First-principles data

At the HSE06 level, a (101̄0) slab of Co₂CuNi₂ [P3̄m1] (t_film = 4.3 Å) shows a vacuum work function of 4.07 eV.
At the r2SCAN level, K₄Pd₂Se₃Te [Cm] shows an atomic volume of 29.4 Å³/atom.
At the PBEsol level, a (110) slab of Al₂CoRh [Fm3̄m] (t_film = 4.1 Å) shows a N(E) within ~0.2 eV of E_F of 0.830 states/eV per atom.
At the r2SCAN+SOC level, a neutral vacancy on the copper sublattice in CaCu₂Zr [P4/mmm] (relative to the pure elements, supercell of 32 atoms) (remark: doubtful: it includes the strain energy of another functional's geometry) shows an E_f of 0.96 eV.
According to r2SCAN, neutral antisite tellurium on the silver sublattice in Ag₂HgSnTe₄ [I4̄2m] (relative to the pure elements, supercell of 32 atoms) (remark: doubtful) has an E_f of 1.33 eV.
At the PBEsol level, Pb substituting for Ca in SrCaAuN [P21/m] (1 in 8) (remark: doubtful) shows a substitution energy of 1.66 eV.
According to optB88-vdW, I substituting for Te (site 3 of 3) in Sr2GeTe4 [Ama2] (1 in 16) (remark: doubtful: it includes the strain energy of another functional's geometry) has a substitution energy of -0.47 eV.
According to r2SCAN+D3(BJ), a sheet of InGa3TeSe3 [Cm] (1 layer) has a harmonic average of the effective mass of holes over crystal directions of 0.245 m₀.
At the r2SCAN level, FeO₈PtSr₄ [Cmmm] shows a unit-cell parameter a of 5.536 angstrom, a b of 12.46 angstrom, a c-axis length of 5.542 angstrom, a density of 6.337 g/cc, an average nearest-neighbor distance of 2.101 angstrom and a mean bond length at the Sr site for 9-fold coordination of 2.685 angstrom.
At the PBEsol level, a neutral C vacancy (site 1 of 2) in W4Mo2C3 [Cm] (27-atom cell) shows a N(E) within ~0.4 eV of E_F of 0.517 states/eV per atom.
At the HSE06 level, a neutral Cl vacancy in Rb2LiLuCl6 [Fm-3m] (40-atom cell, from the pure elements) (remark: doubtful: it includes the strain energy of another functional's geometry) shows an E_f of 4.54 eV.
According to HISS, MgHg2STeSe [P1] has a Voigt–Reuss–Hill shear modulus of 17.67 GPa, an E_Hill of 47.60 GPa, a Poisson's ratio from the Hill-averaged bulk and shear moduli of 0.347, a speed of sound (longitudinal, polycrystalline) of 3.421 km/s, a transverse sound velocity v_t of the polycrystalline aggregate of 1.657 km/s and a Debye temperature from elastic wave velocities of 181.4 K.